Computed values

HSE06 gives LaO<sub>8</sub>V<sub>2</sub>Y in I-4m2, No. 119 a theoretical band gap of 4.50 eV.